Calculated properties

Task: estimate the DFT (r2SCAN) result for orthorhombic NaCdPb in Pnma.
Answer: volume 28 Å³ per atom

Q: What does r²SCAN+rVV10 give for orthorhombic KAgBr$_3$ in Pnma?
A: The volume is 29 Å³ per atom.